DFT results

According to B1WC, MgZn5STe3Se2 in Pm has a calculated energy gap of 1.9 eV.

According to DFT-HSE06, InSnSb in P63mc has a calculated energy gap of 0.0 eV.